Calculated properties

We ran r2SCAN meta-GGA on amorphous Mo2C (remark: not checked against measurements; a learned potential made the glass) and found that its density is 9.02 g/cm³ and its rough bulk modulus is 280 GPa.